Computed values

Q: What does r2SCAN+rVV10 give for the 99Ru Mössbauer spectrum of C15H5NO9Ru3S (space group P-1)?
A: The mean isomer shift against Ru metal is -0.06 mm/s.

Task: estimate the DFT-r2SCAN result for 99Ru Mössbauer spectroscopy of Al<sub>5</sub>PdRu<sub>4</sub> (space group P4/mmm).
Answer: mean isomer shift against Ru metal -0.40 mm/s

Task: estimate the DFT-r2SCAN result for the 99Ru Mössbauer spectrum of Ti4NbRu5 (space group P4/mmm).
Answer: mean isomer shift against Ru metal 0.03 mm/s

Task: estimate the DFT-r2SCAN result for the 99Ru Mössbauer spectrum of Sc5TaRu6 (space group Cmmm).
Answer: mean isomer shift against Ru metal -0.09 mm/s

Task: estimate the r2SCAN+rVV10 result for 99Ru Mössbauer spectroscopy of RuSe<sub>2</sub> (space group C2/m).
Answer: mean isomer shift against Ru metal -0.42 mm/s

Q: What does DFT-r2SCAN give for the 99Ru Mössbauer spectrum of MgRu6As4 (space group P-6m2)?
A: The mean isomer shift against Ru metal is -0.58 mm/s.

Q: What does DFT-r2SCAN give for 99Ru Mössbauer spectroscopy of Ru<sub>5</sub>V<sub>6</sub>Ta (space group Immm)?
A: The mean isomer shift against Ru metal is 0.09 mm/s.

Task: estimate the DFT-r2SCAN result for 99Ru Mössbauer spectroscopy of Ru<sub>5</sub>MgY<sub>2</sub>B<sub>2</sub> (space group P4/mbm).
Answer: mean isomer shift against Ru metal -0.26 mm/s

Q: What does DFT-r2SCAN give for 99Ru Mössbauer spectroscopy of Ga<sub>6</sub>Ru<sub>5</sub>Co (space group Immm)?
A: The mean isomer shift against Ru metal is -0.58 mm/s.

Q: What does DFT-r2SCAN give for 99Ru Mössbauer spectroscopy of Ru<sub>5</sub>WHf<sub>2</sub>B<sub>2</sub> (space group P4/mbm)?
A: The mean isomer shift against Ru metal is -0.13 mm/s.

Task: estimate the DFT-r2SCAN result for 99Ru Mössbauer spectroscopy of In<sub>14</sub>Ru<sub>5</sub>Y<sub>16</sub> (space group P2/m).
Answer: mean isomer shift against Ru metal -0.12 mm/s

Task: estimate the DFT-r2SCAN result for 99Ru Mössbauer spectroscopy of RhRu<sub>3</sub> (space group Pmm2).
Answer: mean isomer shift against Ru metal 0.00 mm/s

Task: estimate the DFT-r2SCAN result for 99Ru Mössbauer spectroscopy of Ru<sub>3</sub>HfSc<sub>2</sub> (space group P4/mmm).
Answer: mean isomer shift against Ru metal -0.11 mm/s

Task: estimate the DFT-r2SCAN result for the 99Ru Mössbauer spectrum of Ru4Al3P (space group Pmmm).
Answer: mean isomer shift against Ru metal -0.44 mm/s

Q: What does DFT-r2SCAN give for the 99Ru Mössbauer spectrum of Y2ZrRu3 (space group Cmmm)?
A: The mean isomer shift against Ru metal is -0.14 mm/s.

Task: estimate the DFT-r2SCAN result for 99Ru Mössbauer spectroscopy of ZnRu<sub>3</sub>Ti<sub>4</sub> (space group Pmmm).
Answer: mean isomer shift against Ru metal 0.08 mm/s